Computed values

At the GGA-PBE level, antiperovskite GaFe3N (ISPIN = 1) shows a mean atomic volume of 10.4 Å3/atom.